Formula & Symmetry & System & Method & Remark & Result \\
\hline
YZn2Al & R-3m, No. 166 & - & DFT-PBEsol & - & direction-averaged resistivity scaling figure of merit (ρ_0λ) 11.70 10⁻¹⁶ Ω m²; basal-plane ρλ 12.11 10⁻¹⁶ Ω m²; out-of-plane (c-axis) ρλ product 10.96 10⁻¹⁶ Ω m²; isotropic Poisson ratio (VRH) 0.272; longitudinal sound velocity v_l (polycrystalline) 4.916 km/s; aggregate shear-wave velocity V_S 2.751 km/s \\
CaAgSbO4 & I-4 & - & DFT-PBEsol & doubtful & average electronic part of the relative permittivity 3.495; isotropically averaged refractive index n(λ → ∞) 1.870 \\
Ga2Al3As3Sb2 & Imm2, No. 44 & - & DFT-PBEsol & doubtful & average electronic part of the relative permittivity 12.63; isotropically averaged refractive index n(λ → ∞) 3.554 \\
CaNbNO2 & P4mm, No. 99 & - & DFT-PBEsol & - & elastic constant C13 86.02 GPa; elastic constant C33 85.27 GPa; elastic constant C44 38.27 GPa; isotropic Poisson ratio (VRH) 0.304; longitudinal sound velocity v_l (polycrystalline) 6.050 km/s; aggregate shear-wave velocity V_S 3.211 km/s \\
Rb2SeBr4 & I4/mmm & - & DFT (LDA) & - & calculated direct gap E_g,dir 1.714 eV \\
Cd2Zn4S3Se3 & P3m1, No. 156 & - & DFT (LDA) & - & formation energy -0.7 eV per atom \\
LaAlF6 & Fm-3m, No. 225 & - & DFT-HSE06 & - & calculated direct gap E_g,dir 9.294 eV \\
hcp Pt & - & - & DFT-r2SCAN & - & wavenumber of the lowest-lying optical phonon at the Brillouin zone centre (negative if imaginary) -35.23 cm-1 \\
Ba2S3 & P-1, No. 2 & - & DFT-r2SCAN & - & average electronic part of the relative permittivity 5.585; isotropically averaged refractive index n(λ → ∞) 2.363 \\
ScGa5N6 & P-4m2, No. 115 & - & PET-OMat-S (machine-learned potential) & - & wavenumber of the lowest-lying optical phonon at the Brillouin zone centre (negative if imaginary) 86.50 cm-1; average lattice thermal conductivity at 300 K 72.62 W m-1 K-1; lattice thermal conductivity perpendicular to the c axis at 300 K 85.90 W m-1 K-1; κ_L along the c axis at 300 K 46.06 W m-1 K-1; isotropic average of the lattice thermal conductivity tensor at 300 K in the absence of isotopic disorder 80.08 W m-1 K-1 \\
ScGa2AlN4 & Pmm2 & - & SevenNet-l3i5 (machine-learned potential) & - & bulk modulus 163 GPa \\
MgCd4Se4S & P1, No. 1 & - & DFT-PBEsol & doubtful & average electronic part of the relative permittivity 6.749; isotropically averaged refractive index n(λ → ∞) 2.598 \\
MgAl2GeN4 & I-42m, No. 121 & - & AM05 & doubtful & hole conductivity effective mass (directional harmonic mean) 0.700 m_e \\
K2NaIrH6 & Fm-3m, No. 225 & biaxial ε_∥ = +1.6%, (110) plane & DFT (LDA) & - & ΔE vs. the undeformed cell 1.280 meV/atom; average in-plane normal stress (+ tensile, − compressive) 1.173 GPa \\
In4NAs3 & R3m & - & DFT-HSE06 & - & calculated energy gap 0.0 eV \\
BeCu2Br4 & I-42m, No. 121 & - & BEEF-vdW & - & formation energy -0.7 eV per atom \\